DFT results

LiTaIrIn in F-43m / the study of doping limits (r2SCAN, against HSE06's band edges) / p-type doping limit above the valence-band top: 0.03 eV / n-type doping limit below the conduction-band bottom: 1.08 eV
Na3La4AgTe8 in R3m / the study of doping limits (r2SCAN+rVV10, against HSE06's band edges) / p-type doping limit above the valence-band top: 0.83 eV / n-type doping limit below the conduction-band bottom: 0.59 eV / lower doping limit: 0.59 eV
SrMgS2 in R-3m / the study of doping limits (r2SCAN+rVV10, against HSE06's band edges) / p-type doping limit above the valence-band top: -0.08 eV / n-type doping limit below the conduction-band bottom: 0.10 eV
AgZn2ScO4 in P-3m1 / the study of doping limits (r2SCAN, against HSE06's band edges) / p-type doping limit above the valence-band top: 0.33 eV / n-type doping limit below the conduction-band bottom: 0.93 eV
SnGe2Si in I-42d / the study of doping limits (r2SCAN, against HSE06's band edges) / p-type doping limit above the valence-band top: -1.38 eV / n-type doping limit below the conduction-band bottom: -0.33 eV
TeO3 in Im-3 / the study of doping limits (r2SCAN, against HSE06's band edges) / p-type doping limit above the valence-band top: 1.24 eV / n-type doping limit below the conduction-band bottom: -2.13 eV
InSiS3 in R-3 / the study of doping limits (r2SCAN+rVV10, against HSE06's band edges) / p-type doping limit above the valence-band top: 0.73 eV / n-type doping limit below the conduction-band bottom: -0.15 eV / higher doping limit: 0.73 eV
GaAlSbAs in I212121 / the study of doping limits (r2SCAN+rVV10, against HSE06's band edges) / p-type doping limit above the valence-band top: -0.55 eV / n-type doping limit below the conduction-band bottom: -0.25 eV